{"formula": "gaseous NbCl4(OtBu)", "case": "name: (tert-butoxo)tetrachloroniobium", "xc": "ωB97M-V//ωB97X-D3(BJ)", "Nb-centred 4d character of the orbital holding the additional electron in the structurally relaxed anion [%]": 68, "Cl-centred 3p character of the orbital holding the additional electron in the structurally relaxed anion [%]": 25, "residual weight of the relaxed anion's extra-electron orbital after projecting out the occupied free-atom shells [%]": 6, "RMS orbital radius of the additional electron in the relaxed negative ion [angstrom]": 1.6}